DFT results

* reaction NiCl* → Ni* + Cl* on Al/Ni-terminated NiAl(110) precovered with 7.5 AlCl per nm², 0.94 nm² cell: RPBE//rev-vdW-DF2 (remark: the layer rearranges into a higher form than its reference, and a lower one may exist; the barrier may be far too high, as the top wasn't joined to the reactant; no saddle, as the path falls straight to the products) barrier along the proposed path, relative to the adsorbed reactant 0.77 eV